{"compound": "AgYNF", "space_group": "No. 156", "method": "DFT (LDA)", "electronic DOS in a window of about ±0.2 eV centered on the Fermi energy [states/eV per atom]": 0.306, "Fermi-surface average of v_F [10⁵ m/s]": 2.504}
{"compound": "MoC", "space_group": "No. 194", "system": "lattice parameters set to MoN values", "method": "DFT-PBE", "mean distance to the closest neighbouring atom [Å]": 2.179, "average of the 6 shortest interatomic distances from the C site [Å]": 2.179}
{"compound": "chromite (FeCr2O4)", "system": "-1% (001) biaxial strain", "method": "DFT-PBEsol", "density [g cm⁻³]": 5.303, "mean distance to the closest neighbouring atom [Å]": 1.949, "shortest Fe–neighbor distance in the first coordination shell [Å]": 1.940, "longest Fe bond length in the first coordination shell [Å]": 1.940, "lattice strain perpendicular to the (001) planes [%]": 1.156, "experiment": "unstrained FeCr2O4 (Fd-3m): density = 5000 kg/m³, or 5 g/cm³"}
{"compound": "antiferrodistortive SrTiO3", "system": "+0.75% (001) biaxial strain", "method": "PET-OMat-S (machine-learned potential)", "energy relative to the unstrained structure [meV per atom]": 1.237, "mean biaxial stress (tension positive) [GPa]": 2.049}
{"compound": "SnGe2CO8", "space_group": "No. 35", "method": "PET-MAD-S 1.6 (machine-learned potential)", "remark": "doubtful: it relaxed to a cell whose proportions differ from the given one's by over 8%; without LO-TO splitting", "highest-frequency Γ mode without LO–TO splitting [cm-1]": 1548}
{"compound": "ordered HgTe0.5S0.5", "space_group": "No. 166", "method": "DFT-PBEsol", "ΔE_f [eV/atom]": -0.06}
{"compound": "Ag9InSnSb", "space_group": "P4mm", "method": "SevenNet-l3i5 (machine-learned potential)", "Hill-averaged shear modulus G_H [GPa]": 10.56, "VRH Young's modulus [GPa]": 30.29, "elastic constant C11 [GPa]": 93.04, "elastic constant C12 [GPa]": 68.82, "elastic constant C13 [GPa]": 68.37, "elastic constant C33 [GPa]": 91.94}
{"compound": "cubic BaZrO3", "space_group": "No. 221", "system": "+1.5% (001) biaxial strain", "method": "DFT (LDA)", "density [g cm⁻³]": 6.233, "mean distance to the closest neighbouring atom [Å]": 2.262, "shortest Zr–neighbor distance in the first coordination shell [Å]": 2.065, "longest Zr bond length in the first coordination shell [Å]": 2.112, "lattice strain perpendicular to the (001) planes [%]": -0.722, "experiment": "unstrained BaZrO3 (cubic, Pm-3m): density = 6.26 g/cm³ (theoretical (X-ray) density)"}
{"compound": "HfTa3O8", "space_group": "No. 115", "system": "lattice parameters set to HfZr3O8 values", "method": "DFT-PBE", "remark": "doubtful", "electronic DOS in a window of about ±0.4 eV centered on the Fermi energy [states/eV per atom]": 0.770}
{"compound": "TiSi", "space_group": "Cmmm", "method": "DFT-r2SCAN", "volume per atom [A^3/atom]": 14.4}
{"compound": "RuNiAl2", "space_group": "No. 123", "method": "DFT-PBE", "remark": "without LO-TO splitting", "highest-frequency Γ mode without LO–TO splitting [cm-1]": 371}
{"compound": "CoCl2", "system": "freestanding sheet, uniaxial Δa/a_0 = -1.5%, with a the shortest lattice vector", "method": "DFT-PBEsol", "lowest optical-branch frequency at the BZ center (negative for an imaginary mode) [cm-1]": 155.9}
{"compound": "Ge5SiN8", "space_group": "F-43m", "system": "+2% biaxial strain in the (111) plane", "method": "HSE06@PBE", "calculated VBM–CBM gap [eV]": 2.69}
{"compound": "TaMoSeTe3", "system": "freestanding sheet, uniaxial ΔL/L_0 = +2% along the in-plane direction orthogonal to a shortest lattice vector", "method": "rev-vdW-DF2", "remark": "doubtful", "electron work function [eV]": 4.98}
{"compound": "FeTaO2Se2", "space_group": "No. 10", "system": "uniaxial [001] strain of +1.5%, laterally clamped", "method": "PET-OMat-S (machine-learned potential)", "energy relative to the unstrained structure [meV per atom]": 1.784, "axial stress under uniaxial loading (tensile positive) [GPa]": 2.281}
{"compound": "SnSiO4", "space_group": "Cmmm", "system": "+1% uniaxial strain along [100]", "method": "DFT-PBE", "unit cell dimension a [Å]": 6.391, "cell parameter along the b axis [Å]": 6.510, "unit-cell parameter c [Å]": 2.965, "density [g cm⁻³]": 5.674, "mean distance to the closest neighbouring atom [Å]": 1.861, "shortest Si–neighbor distance in the first coordination shell [Å]": 1.793}
{"compound": "ordered Hf0.4Ti0.6N", "space_group": "No. 139", "system": "+1.5% strain applied along the [100] axis", "method": "DFT-PBEsol", "volume per atom [A^3/atom]": 10.3}
{"compound": "1T-SnSSe", "method": "PBE+D3(BJ)", "unit cell dimension a [Å]": 3.754, "unit-cell parameter c [Å]": 5.909, "density [g cm⁻³]": 5.291, "mean distance to the closest neighbouring atom [Å]": 2.643}
{"compound": "GeNBr", "system": "freestanding sheet, lattice parameters set to TiNBr values", "method": "DFT-r2SCAN", "valence band maximum below the vacuum level [eV]": 6.92}
{"compound": "Mg2Cd3Co3O8", "space_group": "No. 6", "method": "DFT-PBEsol", "remark": "not the ground state", "net magnetic moment μ [Bohr magnetons per atom]": 0.57}
{"compound": "CdZnSe2", "space_group": "R3m", "system": "+1% biaxial strain in the (0001) plane", "method": "DFT-PBEsol", "unit cell dimension a [Å]": 4.173, "unit-cell parameter c [Å]": 20.30, "density [g cm⁻³]": 5.464, "mean distance to the closest neighbouring atom [Å]": 2.497, "shortest Zn–neighbor distance in the first coordination shell [Å]": 2.436, "longest Zn bond length in the first coordination shell [Å]": 2.511}
{"compound": "La2TiFeO6", "space_group": "No. 123", "method": "DFT-PBE", "unit cell dimension a [Å]": 3.905, "unit-cell parameter c [Å]": 7.951, "density [g cm⁻³]": 6.541, "mean distance to the closest neighbouring atom [Å]": 2.096}
{"compound": "Al5P4Bi", "space_group": "No. 82", "method": "PET-OMat-S (machine-learned potential)", "remark": "without LO-TO splitting", "highest-frequency Γ mode without LO–TO splitting [cm-1]": 413}
{"compound": "ordered Ga0.5Al0.5As", "space_group": "No. 115", "system": "-3% (001) biaxial strain", "method": "DFT-PBEsol", "lowest optical-branch frequency at the BZ center (negative for an imaginary mode) [cm-1]": 66.01}